Simulation summary

According to PBEsol, the band of the bend of OH bonded to three Mg (mixed with the bend of OH bonded to Hf and three Mg; the 3rd highest in wavenumber of 4 such; 3 modes per cell) at the reacting site after the step O-H* + Hf(NMe2)4 → O-Hf(NMe2)3* + HNMe2 on hydroxylated MgO(111), with 13.1 bridging OH per nm² (0.9 nm² cell) (remark: not checked against measurements; the product may have lower forms; rough, from few k-points) has an IR intensity per cell summed over both in-plane directions of 310 km/mol.
According to PBEsol, the band of the scissor of CH2 bonded to three Mo (one mode per cell) at the reacting site after the step Me* → CH2* + H* (earlier: Me is adsorbed alone) on clean Mo(110) surface (supercell cross-section 1.1 nm²) (remark: not checked against measurements; the product may have lower forms) has a per-cell infrared absorption intensity for light polarized normal to the surface of 7.1 km/mol.
According to r2SCAN+rVV10, the band of the twist of BH2 bonded to B and N (one mode per cell) at the reacting site after the step N-H* + B2H6 → N-B2H5* + H2 on β-Si3N4(0001) with 6.0 NH2 and 6.0 NH per nm² (1.5 nm² cell) (remark: not checked against measurements; the product may have lower forms) has a per-cell infrared absorption intensity for light polarized normal to the surface of 0.9 km/mol.
According to r2SCAN+rVV10, the band of the bend of OH bonded to Si (the 2nd highest in wavenumber of 3 such; one mode per cell) at the reacting site after the step O-H* + SiMe3(NC4H8) → O-SiMe2(NC4H8)* + CH4 on a-SiO2 (4.1 OH/nm²) (supercell cross-section 1.5 nm²) (remark: not checked against measurements; one small patch, and a learned potential made the glass; the product may have lower forms) has a per-cell infrared absorption intensity for light polarized normal to the surface of 28 km/mol.
According to PBEsol, the band of the La-O stretch of O bonded to Hf and two La (mixed with the Hf-Cl stretch of Cl bonded to Hf; one mode per cell) at the reacting site after the step HfCl4 → HfCl3* + Cl* on bare hexagonal La2O3(0001) (1.2 nm² cell) (remark: not checked against measurements; other bonds also changed, which the equation doesn't show; the product may have lower forms; less sure, as it couples to atoms that were held) has a per-cell infrared absorption intensity for light polarized normal to the surface of 0.6 km/mol.
At the PBEsol level, the band of the Si-H stretch of SiH bonded to three Si (4 modes per cell) at the reacting site after the step SiCl4(g) → SiCl3* + Cl* (at two bonded surface atoms (bare Si and bare Si)) on otherwise hydrogen-covered silicon (110) face (supercell cross-section 1.3 nm²) (remark: not checked against measurements; the product may have lower forms; rough, from few k-points) shows an IR intensity per cell summed over both in-plane directions of 150 km/mol.
At the PBEsol level, the band of the rock of SiH2 bonded to two O (mixed with the skeletal bend at SiH2 bonded to two O; one mode per cell) at the reacting site after the step O-H* + O-SiH2(NEt2)* → (O)2SiH2* + HNEt2 (earlier: SiH2(NEt2)2 binds at O-H and loses NEt2 as HNEt2) on a-InGaZnO4 (6.9 OH/nm²) (supercell cross-section 1.2 nm²) (remark: not checked against measurements; one small patch, and a learned potential made the glass; the product may have lower forms) shows a per-cell infrared absorption intensity for light polarized normal to the surface of 27 km/mol.
According to r2SCAN+rVV10, the band of the bend of OH bonded to two Al (the highest in wavenumber of 3 such; 2 modes per cell) at the reacting site before the step O-H* + HfCl4 → O-HfCl3* + HCl on a-Al2O3 (7.2 OH/nm²) (supercell cross-section 1.1 nm²) (remark: not checked against measurements; one small patch, and a learned potential made the glass; other bonds also changed, which the equation doesn't show) has a per-cell infrared absorption intensity for light polarized normal to the surface of 23 km/mol.
According to PBEsol, the band of the symmetric Hf-O stretch of O bonded to Hf and two Sn (mixed with the skeletal bend at Sn bonded to six O; one mode per cell) at the reacting site after the step HfCl4 → HfCl3* + Cl* on adsorbate-free rutile SnO2(110) (supercell cross-section 1.3 nm²) (remark: not checked against measurements; the product may have lower forms; rough, from few k-points) has an IR intensity per cell summed over both in-plane directions of 56 km/mol.
According to PBEsol, the band of the rock of SiH3 bonded to Si (mixed with the motion of the slab's own bonds; 4 modes per cell) at the reacting site after the step Si2H6(g) → SiH3* + SiH3* (at the two atoms of one dimer (bare Si and bare Si)) on Si0.75Ge0.25(001) slab with 2×1 reconstruction and H passivation of the remaining surface sites (supercell cross-section 2.4 nm²) (remark: not checked against measurements; the product may have lower forms; rough, from few k-points) has an IR intensity per cell summed over both in-plane directions of 45 km/mol.
At the PBEsol level, the band of the O-H stretch of hydrogen-bonded OH bonded to two Hf (one mode per cell) at the reacting site after the step O-H* + SiMe3(NMe2) → O-SiMe3* + HNMe2 on a-HfO2 (6.7 OH/nm²) (supercell cross-section 1.2 nm²) (remark: not checked against measurements; one small patch, and a learned potential made the glass; the product may have lower forms) shows a per-cell infrared absorption intensity for light polarized normal to the surface of 9.8 km/mol.
According to rev-vdW-DF2, the band of the symmetric Ru-Si stretch of SiH bonded to three Ru (one mode per cell) at the reacting site before the step SiH2* → SiH* + H* (earlier: SiH4 dissociates at its bond to H, then the fragment gives H to the face) on clean Ru(0001) surface (supercell cross-section 1.0 nm²) (remark: not checked against measurements; one H had left the Si atom beforehand, which the equation doesn't show) has a per-cell infrared absorption intensity for light polarized normal to the surface of 2.7 km/mol.
According to rev-vdW-DF2, the band of the S-H stretch of weakly hydrogen-bonded SH bonded to Ge (one mode per cell) at the reacting site after the step S-H* + SiMe3(NMe2) → S-SiMe3* + HNMe2 on (2×1)-reconstructed Ge(100) surface with each dimer capped by one SH and one H and all SH on the same side of the row (supercell cross-section 1.3 nm²) (remark: not checked against measurements; the product may have lower forms) has a per-cell infrared absorption intensity for light polarized normal to the surface of 1.4 km/mol.
At the r2SCAN+rVV10 level, the band of the symmetric N-H stretch of weakly hydrogen-bonded NH2 bonded to Al (3 modes per cell) at the reacting site before the step N-H* + Hf(NEtMe)4 → N-Hf(NEtMe)3* + HNEtMe on AlN(10-10) with 1 ML NH2 atop surface Al and 1 ML H atop surface N (one per site) (supercell cross-section 0.9 nm²) (remark: not checked against measurements) shows a per-cell infrared absorption intensity for light polarized normal to the surface of 0.7 km/mol.
At the r2SCAN+rVV10 level, the band of the N-Si stretch of Si bonded to three C and N (mixed with the Ti-N stretch of N bonded to Si and five Ti; motion of the slab's own bonds; one mode per cell) at the reacting site after the step SiMe3Cl → SiMe3* + Cl* on TiN(100) (bare) (supercell cross-section 1.2 nm²) (remark: not checked against measurements; the product may have lower forms) shows a per-cell infrared absorption intensity for light polarized normal to the surface of 24 km/mol.
At the rev-vdW-DF2 level, the band of the rock of CH3 bonded to N (the 3rd highest in wavenumber of 3 such; 2 modes per cell) at the reacting site after the step SiMe3(NMe2) → SiMe3* + NMe2* on bare β-Ga2O3(010) (1.4 nm² cell) (remark: not checked against measurements; the product may have lower forms) shows a per-cell infrared absorption intensity for light polarized normal to the surface of 0.1 km/mol.